{"compound": "bare Ru(10-10) surface", "system": "reaction MoO2Cl2 → MoO2Cl* + Cl* at a full inhibitor layer of (dimethylamino)trimethylsilane (bound by SiMe3(NMe2) → SiC5H14N* + ½ H2; 2.2 per nm²), less one molecule per cell,, simulation cell cross-section 0.92 nm²", "method": "rev-vdW-DF2//r2SCAN+rVV10", "remark": "not checked against measurements; its electronic state is in doubt; r2SCAN+rVV10's magnetism here may be an artefact", "transition-state energy relative to the separated reactants [eV]": -3.72, "reaction energy with the products still adsorbed, referenced to the separated reactants [eV]": -4.15}
{"compound": "clean TiN (100) facet", "system": "inhibitor layer of tris(dimethylamino)(methyl)silane (bound by SiMe(NMe2)3 → SiC7H20N3* + ½ H2), simulation cell cross-section 1.78 nm²", "method": "r2SCAN+rVV10", "remark": "this method missed its lab check on layers' densities and losses; its electronic state is in doubt; this layer may not form", "areal density at saturation (limit: no sites left, or further molecules bound more than 0.5 eV less strongly than the first) [molecules per nm²]": 1.1}
{"compound": "bare Mo(110) surface", "system": "Mo(CO)6 adsorbed on a full inhibitor layer of (dimethylamino)dimethyl(octyl)silane (bound by SiMe2(nOct)(NMe2) → SiC12H28N* + ½ H2; 2.6 per nm²), simulation cell cross-section 1.54 nm²", "method": "transition-state theory on optB88-vdW//r2SCAN+rVV10", "remark": "not checked against measurements; with estimated vibrations", "molecular desorption activation energy from the local Arrhenius slope at 250 °C [eV]": 0.66, "decadic logarithm of the molecular desorption rate constant in s⁻¹ at 150 °C": 8.5, "decadic logarithm of the molecular desorption rate constant in s⁻¹ at 250 °C": 10.1, "decadic logarithm of the molecular desorption rate constant in s⁻¹ at 350 °C": 11.1}
{"compound": "a-HfO₂ with an OH site density of 6.7 sites/nm²", "system": "reaction Hf(NMe2)4 → HfC8H24N4(H)* (in which the surface's O-H bond parts, with what it took from the surface in brackets; Hf(NMe2)4 = tetrakis(dimethylamido)hafnium) at a full inhibitor layer of phenylphosphonic acid (bound by PhPO3H2 + OH* → PC6H5O3* + H* + H2O; 3.3 per nm²), less one molecule per cell,, surface cell area 1.19 nm², p = 10 Pa", "method": "transition-state theory on ωB97M-V//r2SCAN+rVV10", "remark": "not checked against measurements; from a constrained structure, not a true saddle; one patch of a glass that a learned potential made; the product can fall back, so it assumes a further step that takes 1 s; the top may be a constrained point on the way into the layer; with estimated vibrations", "log10 of the site-normalised net rate (s⁻¹) at 150 °C, parallel reactions not considered": -4.7, "log10 of the site-normalised net rate (s⁻¹) at 250 °C, parallel reactions not considered": -7.7, "log10 of the site-normalised net rate (s⁻¹) at 350 °C, parallel reactions not considered": -9.8}
{"compound": "bare Cu(111)", "system": "reaction HfCl4 → HfCl3* + Cl* at a full inhibitor layer of isopropanol (bound by iPrOH → C3H7O* + ½ H2; 3.4 per nm²), 1.48 nm² cell, gas at 10 Pa", "method": "transition-state theory on r2SCAN+rVV10", "remark": "not checked against measurements; from a constrained structure, not a true saddle; includes a rearrangement of the surface; the inhibitors move aside, over an unknown barrier; the top may be a constrained point on the way into the layer; with estimated vibrations", "log10(A / s⁻¹) for the reaction from the adsorbed state at 250 °C": 13.1, "log10[k(250 °C)/s⁻¹] for the adsorbed precursor state reacting": 11.0}
{"compound": "a-Si₃N₄ slab terminated by NH₂ (4.3 nm⁻²) and NH (4.3 nm⁻²)", "system": "reaction N-H* + Mn(iPr-amd)2 → N-Mn(iPr-amd)* + HiPr-amd (Mn(iPr-amd)2 = bis(N,N'-diisopropylacetamidinato)manganese), simulation cell cross-section 2.33 nm²", "method": "optB88-vdW//r2SCAN+rVV10", "remark": "r2SCAN+rVV10 missed its lab check on barriers; a higher saddle may lie on the way; its edge-sharing tetrahedra may be unusually reactive; one patch of a glass that a learned potential made; the slab has a lower form", "transition-state energy relative to the separated reactants [eV]": -1.29}
{"compound": "2×1-reconstructed Si(100) with both atoms of each dimer terminated by one Cl apiece", "system": "reaction MoCl5 → MoCl4* + Cl* (opening one of the surface's Si-Si bonds), surface cell area 1.18 nm², p = 10 Pa", "method": "transition-state theory on optB88-vdW//r2SCAN+rVV10", "remark": "r2SCAN+rVV10 missed its lab check on sticking probabilities; a spin crossing wasn't calculated; an upper limit; the path runs on past a lower product; the product can fall back, so it assumes a further step that takes 1 s; with estimated vibrations", "log10 of the site-normalised net rate (s⁻¹) at 150 °C, parallel reactions not considered": -22.5, "log10 of the site-normalised net rate (s⁻¹) at 250 °C, parallel reactions not considered": -20.7, "log10 of the site-normalised net rate (s⁻¹) at 350 °C, parallel reactions not considered": -19.4, "log10 of the site-normalised net rate (s⁻¹) at 450 °C, parallel reactions not considered": -18.5}
{"compound": "bare W(110) surface", "system": "reaction WF6 → WF5* + F* at a full inhibitor layer of bis(dimethylamino)dimethylsilane (bound by SiMe2(NMe2)2 → SiC4H12N* + C2H6N*; 1.3 per nm²), surface cell area 1.48 nm², p = 10 Pa", "method": "transition-state theory on optB88-vdW//r2SCAN+rVV10", "remark": "not checked against measurements; from a constrained structure, not a true saddle; other bonds change too; the inhibitors move aside, over an unknown barrier; the top may be a constrained point on the way into the layer; with estimated vibrations", "log10 of the site-normalised net rate (s⁻¹) at 250 °C, parallel reactions not considered": -3.2, "log10 of the site-normalised net rate (s⁻¹) at 400 °C, parallel reactions not considered": -2.4, "log10 of the site-normalised net rate (s⁻¹) at 550 °C, parallel reactions not considered": -1.8}
{"compound": "amorphous WO3 with 4.1 OH per nm² (a model of tungsten's native oxide)", "system": "tetrakis(dimethylamido)molybdenum adsorbed, 1.46 nm² cell", "method": "rev-vdW-DF2//r2SCAN+rVV10", "remark": "not checked against measurements; one patch of a glass that a learned potential made", "molecular ΔE_ads (negative for binding) [eV]": -1.84}
{"compound": "amorphous SiO₂ at an OH density of 4.1 per nm² on which Ru(cymene)(chd) has bound as O-Ru(cymene)(chd·H)* by taking H from a surface O-H*", "system": "reaction Ru(cymene)(chd·H)* + H2 → RuH(cymene)(chd·H)* + H* (with that H on an atom that held the fragment), simulation cell cross-section 1.45 nm²", "method": "r2SCAN+rVV10", "remark": "a product has no bond to the surface, and might desorb; one patch of a glass that a learned potential made; other bonds change too; the precursor's own reaction is doubtful; the slab has a lower form", "interatomic distance across the newly formed H–O bond in the relaxed product [angstrom]": 0.99, "interatomic distance across the newly formed Ru–H bond in the relaxed product [angstrom]": 1.62}
{"compound": "bare Co(0001) surface", "system": "reaction Ru(cymene)(chd) → Ru(cymene)* + chd* (Ru(cymene)(chd) = (1,3-cyclohexadiene)(p-cymene)ruthenium), surface cell area 1.47 nm², p = 10 Pa", "method": "transition-state theory on r2SCAN+rVV10", "remark": "this method missed its lab check on sticking probabilities; a lower, reacted state exists", "log10 of the site-normalised net rate (s⁻¹) at 150 °C, parallel reactions not considered": 1.6, "log10 of the site-normalised net rate (s⁻¹) at 250 °C, parallel reactions not considered": 3.5, "log10 of the site-normalised net rate (s⁻¹) at 350 °C, parallel reactions not considered": 3.0, "log10 of the site-normalised net rate (s⁻¹) at 450 °C, parallel reactions not considered": 2.5}
{"compound": "wurtzite CoO(0001) with 5.7 bridging OH per nm² (a model of cobalt's native oxide)", "system": "H2O adsorbed on a full inhibitor layer of ethanol (bound by EtOH + OH* → C2H5O* + H2O; 5.7 per nm²), 1.40 nm² cell, gas at 10 Pa", "method": "transition-state theory on HSE06-D3(BJ)//r2SCAN+rVV10", "remark": "r2SCAN+rVV10 missed its lab check on layers' densities and losses; includes a rearrangement of the surface; the reference surface relaxed to a lower form", "log10 of the fractional coverage of physisorbed or chemisorbed intact molecules in equilibrium with the gas at 250 °C, not counting reactions": -6.0}
{"compound": "amorphous MoO3 with 4.1 OH per nm² (a model of molybdenum's native oxide)", "system": "MoCl5 adsorbed on a full inhibitor layer of (dimethylamino)trimethylsilane (bound by SiMe3(NMe2) + H* → SiC3H9* + C2H7N; 2.7 per nm²), 1.46 nm² cell", "method": "optB88-vdW//r2SCAN+rVV10", "remark": "not checked against measurements; a surface atom is drawn up, over an unknown barrier; one patch of a glass that a learned potential made", "molecular ΔE_ads (negative for binding) [eV]": -0.86}